Calculated properties

Q: What does r²SCAN+rVV10 give for the reaction Si(OH)(OtBu)3 → Si(OtBu)3* + OH* (Si(OH)(OtBu)3 = tris(tert-butoxy)(hydroxy)silane) at a full inhibitor layer of (dimethylamino)trimethylsilane (bound by SiMe3(NMe2) → SiC5H14N* + ½ H2; 2.0 per nm²), less one molecule per cell, on clean (110) facet of W (cell footprint 1.48 nm²)?
A: The d$_{TS}$(Si–O), reacting atoms is 2.09 Å, the d$_{TS}$(Si–W), reacting atoms is 2.91 Å and the d$_{TS}$(O–W), reacting atoms is 2.19 Å.

Task: estimate the transition-state theory on HSE06-D3(BJ)//r²SCAN+rVV10 result for the reaction Hf(NMe2)4 → HfC8H24N4(H)* (in which the surface's O-H bond parts, with what it took from the surface in brackets; Hf(NMe2)4 = tetrakis(dimethylamido)hafnium) at a full inhibitor layer of benzotriazole (bound by benzotriazole + OH* → C6H4N3* + H2O; 4.2 per nm²) on a-HfO$_{2}$ with a surface OH coverage of 6.7 per nm² (1.19 nm² periodic slab, gas held at 10 Pa) (remark: not checked against measurements; a product has no bond to the surface, and might desorb; includes a rearrangement of the surface; one patch of a glass that a learned potential made; other bonds change too; the inhibitors move aside, over an unknown barrier; with estimated vibrations).
Answer: log10 of the rate constant of the reverse reaction in s⁻¹ at 250 °C -9.8

Q: What does transition-state theory on r²SCAN+rVV10 give for GaCl3 adsorbed on a full inhibitor layer of (dimethylamino)trimethylsilane (bound by SiMe3(NMe2) + H* → SiC3H9* + C2H7N; 2.8 per nm²), less one molecule per cell, on amorphous SiO2 with 4.1 OH per nm² (1.45 nm² cell, gas at 10 Pa) (remark: not checked against measurements; one patch of a glass that a learned potential made; the slab has a lower form; with estimated vibrations)?
A: The log10 of the equilibrium fractional coverage by the intact molecule at 250 °C, ignoring reactions is -2.9.

Task: estimate the r²SCAN+rVV10 result for the reaction [C8H18O3P]* + Ru(tmm)(CO)3 → [C8H18O3P]Ru(tmm)(CO)2* + CO (Ru(tmm)(CO)3 = tricarbonyl(trimethylenemethane)ruthenium) at a full inhibitor layer of octylphosphonic acid (bound by OctPO3H2 → PC8H18O3* + ½ H2; 5.4 per nm²) on clean (111) facet of Cu (cell footprint 1.48 nm²) (remark: not checked against measurements; an inhibitor lifts off the surface, over an unknown barrier; from a constrained structure, not a true saddle).
Answer: TS energy relative to separated reactants 6.20 eV and activation barrier from the adsorbed state 6.53 eV

Task: estimate the transition-state theory on rev-vdW-DF2//r²SCAN+rVV10 result for the reaction Cu(dmap)2 → Cu(dmap)* + dmap* (Cu(dmap)2 = bis(1-dimethylamino-2-propoxo)copper) at a full inhibitor layer of aniline (bound by aniline → C6H6N* + ½ H2; 4.5 per nm²) on clean (100) surface of TiN (1.78 nm² periodic slab, gas held at 10 Pa) (remark: not checked against measurements; a surface atom is drawn up, over an unknown barrier; from a constrained structure, not a true saddle; its electronic state is in doubt; with estimated vibrations).
Answer: Arrhenius activation energy referenced to the adsorbed state at 250 °C 4.84 eV and log10 of the surface reaction rate constant relative to the adsorbed state, k in s⁻¹, T = 250 °C -34.2

Q: What does transition-state theory on optB88-vdW//r²SCAN+rVV10 give for MoO2Cl2 adsorbed on a full inhibitor layer of (dimethylamino)trimethylsilane (bound by SiMe3(NMe2) → SiC5H14N* + ½ H2; 2.2 per nm²) on clean (10$\bar{1}$0) facet of Ru (0.92 nm² periodic slab, gas held at 10 Pa) (remark: not checked against measurements; its electronic state is in doubt; r2SCAN+rVV10's magnetism here may be an artefact; with estimated vibrations)?
A: The log10 of the equilibrium fractional coverage by the intact molecule at 400 °C, ignoring reactions is 0.0.